Task: estimate the r2SCAN result for orthorhombic AgNb₅ in Cmmm, No. 65.
Answer: longest Ag–neighbour distance in the first coordination sphere 3.371 Å

Q: What does r2SCAN+D3(BJ) give for B4NP2As in Pmm2 (at 3 GPa)?
A: The volume is 14 A^3/atom.

Task: estimate the mBEEF result for rhombohedral InAuSe₂ in R3̄m, No. 166.
Answer: density of states within about 0.2 eV of the Fermi energy 0.465 states/eV per atom and ⟨vF⟩ 5.911 10⁵ m/s

Q: What does M06-SX give for SrO2 in C2/c (+2.25% shear strain between [010] and [001]) (remark: doubtful: the differences between the cells may be largely numerical noise or rounding)?
A: The electron effective mass is 0.89 mₑ.

Task: estimate the r2SCAN result for trigonal Zr₂Hf₂CN₃ in P3m1, No. 156 (-1.5% (0001) biaxial strain).
Answer: computed energy band gap 0.0 eV

Task: estimate the PBEsol result for Fe2PtAu3Ir2 in Pmmm (+0.8% biaxial strain in the (010) plane).
Answer: volume 15 A^3/atom

Task: estimate the MGGAC result for orthorhombic Pd₂Nb in Immm, No. 71 (ε = +3% along [100], all other strain components zero).
Answer: computed energy band gap 0.0 eV

Q: What does GLLB-SC give for HfZrO2Se2 in Pmm2 (at 10 GPa)?
A: The computed smallest direct gap is 1.933 eV.

Task: estimate the PBEsol result for tetragonal CaNa₂SiSe₄ in I4̄2m, No. 121 (remark: doubtful: two programs disagree under PBEsol).
Answer: lowest zone-center optical phonon frequency (negative if imaginary) -38.11 cm-1

Task: estimate the PBEsol result for half-Heusler CuMgSb (-1.5% (001) biaxial strain).
Answer: lowest zone-center optical phonon frequency (negative if imaginary) 166.0 cm-1

Q: What does PET-OMat-S (machine-learned potential) give for tetragonal Ir₂FeHf₃ in P4/mmm, No. 123?
A: The elastic stiffness coefficient c11 is 178.2 GPa, the elastic stiffness coefficient c12 is 199.2 GPa, the elastic stiffness coefficient c13 is 161.0 GPa, the elastic stiffness coefficient c33 is 226.6 GPa and the elastic stiffness coefficient c44 is 64.50 GPa.

Q: What does r2SCAN give for tetragonal Bi₃Cu₃Ag in I4mm, No. 107?
A: The volume is 21 A^3/atom.

Q: What does r2SCAN give for 10H-ZnS in P63mc (+1.5% shear strain between [11-20] and [1-100])?
A: The E_strained − E_unstrained is 0.455 meV/atom and the shear stress is 0.523 GPa.

Q: What does HSE06+D3 give for tetragonal FeO₄ in I4̄2m, No. 121 (remark: doubtful: two programs disagree under rev-vdW-DF2)?
A: The computed energy band gap is 2.0 eV.

Q: What does DD-r2SCANH give for SrO in P63/mmc (+2% biaxial strain in the (11-20) plane)?
A: The optical absorption threshold at 10 per micron is 5.878 eV, the reflectance at 589 nm is 8.406 %, the refractive index n (λ = 589 nm) is 1.817, the imaginary refractive index (589 nm) is 0.000, the refractive index n (λ = 193 nm) is 2.210 and the imaginary refractive index (193 nm) is 0.297.
Experiment gives unstrained SrO (Fm-3m) a refractive index of 1.87 (at 589.3 nm, 293 K).

Q: What does PBEsol give for orthorhombic ZnBe₃Te₃S in Imm2, No. 44 (Cm configuration, 42% heteroatomic pairs)?
A: The volume is 21 A^3/atom.